(V_O + N) near the interface of amorphous SiO₂ with overlying monoclinic HfO₂(001), 2.5 Å into the monoclinic HfO2 from interface 1 by DFT-HSE06 (remark: one site in one model; this method missed its lab check) => Fermi contact coupling of 14N at the atom carrying the most spin, charge state +4 33.6 MHz
bare Ir(111) substrate, ordered monolayer of the alcohol C8H18O (R-OH → RO* + ½ H2, R = octyl), 5.24 molecules per nm², 1 per cell by BEEF-vdW on rev-vdW-DF2 geometries (remark: this kind of calculation missed its lab check; such changes were mostly too negative) => work function difference (coated minus uncoated) -1.15 eV
surface reaction CH(a) → C(a) + H(a) on the Rh(100) facet by harmonic transition-state theory on optB88-vdW//rev-vdW-DF2 (remark: the same calculation in rev-vdW-DF2 missed its lab check on barriers) => log₁₀ of the forward rate constant k_f (s⁻¹) at 200 °C 6.7, log₁₀ of the forward rate constant k_f (s⁻¹) at 300 °C 7.8, log₁₀ of the forward rate constant k_f (s⁻¹) at 400 °C 8.7, log10 of the reverse rate coefficient in s⁻¹ per surface site at 300 °C, for unit coverages of the reacting species 5.6
originally adsorbate-free Si(100) with buckled dimer rows in p(2×2) order, with 8.5 I nm⁻² added by adsorption, reaction I(g) → I(surface), 1.18 nm² cell by RPBE//r2SCAN+rVV10 (remark: r2SCAN+rVV10 missed its lab check on metals; a rebuilt layer, which a real surface needn't reach) => mean energy of reaction for building up this coverage from zero -1.86 eV
inward migration of oxygen at the Co/Si-terminated (110) surface of CoSi₂, 1.2 O atoms/nm², from its most stable site on the surface to that up to 2.15 Å deep by r2SCAN+rVV10 + harmonic transition-state theory on rescaled rev-vdW-DF2 geometries and vibrations (remark: not checked against measurements; a lower route may have been missed) => log₁₀[k(200 °C)/s⁻¹] -25.6, log₁₀[k(300 °C)/s⁻¹] -18.9, log₁₀[k(400 °C)/s⁻¹] -14.2
4H-SiC (P6₃mc, #186), Y_{Si}, 4H polytype, quasi-cubic (k) Si site, neutral, 1 unpaired electron, averaged over directions by r2SCAN + T-matrix and Boltzmann transport (remark: this method missed its lab check; leaves out scattering by the defect's spin or reorientation; rough, as its electronic state depends on the k-points) => lattice thermal conductivity κ_L (300 K, 1e17 defects/cm³) 424 W/m-K, lattice thermal conductivity at 300 K for a defect concentration of 1 × 10¹⁸ cm⁻³ 395 W/m-K, κ_lat(300 K) at a defect concentration of 1×10¹⁹ cm⁻³ 293 W/m-K, lattice thermal conductivity (LTC) with 1 × 10^20 defects/cm^3 at T = 300 K 137 W/m-K
Ni at the (20-21)[1-210] symmetric tilt grain boundary of hcp Ru, substituting on the most compressed Ru site, one solute atom per 0.72 nm² by DFT-r2SCAN (remark: this method missed its lab check) => dopant or impurity segregation energy, bulk Ru substitutional site as zero (negative if trapped) -0.27 eV
amorphous phase of In-Ga-Zn-O with 1:3:2 cation stoichiometry, O atom (bonded to 2 Ga and 2 Zn; to 1 Ga and 2 Zn without the defect; 3.21 Å from the defect) at an O vacancy (charge 0; the missing O was bonded to 2 Ga and 2 Zn; nearest metals Zn at 1.5 Å, Ga at 1.5 Å, Zn at 2.3 Å, Ga at 2.3 Å and Ga at 3.5 Å) by LAK on r2SCAN geometries (remark: such values missed their lab check; a learned potential made the glass) => oxygen-17 quadrupolar coupling C_Q -3.10 MHz
GaN, Mg_{Ga}–Mg_{Ga}, charge -1, spin 1/2, about Cs symmetry, nucleus: N with 2 Ga at 1.93 Å and 2 Mg at 2.10 to 2.14 Å, with the most spin by DFT-HSE06 => ¹⁴N principal hyperfine coupling constant (smallest in magnitude) -14.0 MHz, principal component of A(¹⁴N) with the second-largest magnitude -14.1 MHz, ¹⁴N hyperfine A-tensor eigenvalue with the largest absolute value 85.8 MHz, core spin-polarisation contribution to the ¹⁴N Fermi contact term -33.7 MHz
amorphous HfF4, reaction Hf* + 4 F* + 3 CH3OH(g) → Hf vacancy + HfF(OCH3)3(g) + 3 HF(g) at a top Hf atom (originally bonded to 6 F), 1.39 nm² cell by RPBE//r2SCAN+rVV10 (remark: r2SCAN+rVV10 missed its lab check on which materials etch; one site of one small amorphous model) => ΔE_rxn per atom removed (overall reaction) 2.19 eV
aqueous-phase scission of the scandium–nitrogen bond in ScCl₂(H₂O)-NHSc(OH)₂(H₂O) (a molecular model for ScN) by H₃PO₄, 3 further explicit waters, etchant at 1 mol/L, a path on which the metal first binds the new group by r2SCAN-D4/SMD//B3LYP-D4 (remark: this method missed its lab check; no saddle was found, so a constrained structure stands in for it; includes the metal's uptake of water; the metal may hold too few waters; forms with a further bridge, which can be much lower, were left out) => Gibbs free energy change ΔG on going from the separated reactants to the second TS (Sc–N scission) at 25 °C -92.4 kJ/mol
alpha-quartz SiO₂ (P3₂21, #154), N_{O}–Zr_{Si}, charge +2, spin 1/2, about C1 symmetry, nucleus: O with 1 N at 1.32 Å, 1 Si at 1.74 Å and 1 Zr at 2.89 Å, 1.32 Å from the atom with the most spin by r2SCAN on HSE06 geometries (remark: in a test radical the isotropic part was over 25% off the all-electron value) => Fermi contact hyperfine coupling a_iso of ¹⁷O -47.2 MHz, anisotropic part b of the ¹⁷O hyperfine interaction (A∥ = a_iso + 2b) -51.1 MHz